Simulation summary

We ran PBEsol on TaNb4C5 (P-6m2) (on the lattice of TaNb4N5) and found that its average distance from each atom to its closest neighbor is 2.216 angstrom and its average distance from the C site to its 6 nearest neighbors is 2.216 angstrom.
When CsCl-type RuAl (+2% uniaxial strain along [111], other dimensions held) is calculated with PBE, the average distance from each atom to its closest neighbor is 2.606 angstrom, the shortest Ru–neighbor distance in the first coordination shell is 2.606 angstrom and the longest center-to-vertex distance in the Ru coordination polyhedron is 2.653 angstrom.